DFT results

Task: estimate the r2SCAN result for an O atom (bonded to 3 In at 2.06 to 2.20 Å) in amorphous InGaZnO4 of low density (5.53 g/cm³) (defect-free, quenched sample 1) (remark: such values missed their lab check; a learned potential made the glass).
Answer: quadrupole coupling C_Q of ¹⁷O -3.32 MHz and field-gradient asymmetry η 0.57